First-principles data

Q: What does r²SCAN+rVV10 give for MgHg4Se5 (I-4m2)?
A: The density is 7.15 g/cm³, the energy above competing phases is 31 meV/atom, the cohesive energy is 2.30 eV/atom and the states at Fermi level is 0.00 per eV per atom.

Task: estimate the r2SCAN meta-GGA result for the (10-2) surface of CaBe(CO3)2 (Pc) (remark: may be polar).
Answer: surface energy 0.9 J/m2

Task: estimate the r2SCAN meta-GGA result for FeNi (Pmma).
Answer: magnetisation μ0M in r2SCAN 1.86 T, self-consistent anisotropy field in r2SCAN 0.8 T, self-consistent bound on the energy product in r2SCAN 681 kJ/m³ and self-consistent magnetic hardness κ in r2SCAN 0.47

Task: estimate the G₀W₀@r²SCAN result for CHPNF$_{5}$ (Pnma).
Answer: calculated least direct gap by G0W0 with spin-orbit coupling 12.92 eV and calculated excess of the least direct gap over the band gap by G0W0 with spin-orbit coupling 0.06 eV